| Crystal | System | Functional | Result |
|---|---|---|---|
| AlH2(acetylacetonate) adsorbed on Al/Rh-terminated RhAl(110) | acac: acetylacetonate | rev-vdW-DF2 | shortest adsorbate-to-substrate Al–Rh bond distance 2.44 Å; nearest-neighbor distance from adsorbate Al to surface Al 2.97 Å; shortest adsorbate-to-substrate H–Rh bond distance 1.65 Å; longest C–C bond in the adsorbed species 1.49 Å; d(Al–O) in the adsorbate 1.83 Å; d(C–O) in the adsorbate 1.30 Å |
| AlHCl2 on the (111) surface of rhodium | - | rev-vdW-DF2 | shortest adsorbate-to-substrate Al–Rh bond distance 2.44 Å; shortest adsorbate-to-substrate Cl–Rh bond distance 2.46 Å; shortest adsorbate-to-substrate H–Rh bond distance 1.62 Å; largest Al-Cl bond length inside the adsorbate 2.25 Å; d(Al–H) in the adsorbate 2.02 Å |